* orthorhombic nickel monosilicide [Pnma, #62], strained +5.4% in shear between [001] and [100]: PBEsol N(E) within ~0.2 eV of E<sub>F</sub> 0.264 states/eV per atom, E<sub>strain</sub> 15.50 meV/atom, shearing stress 7.700 GPa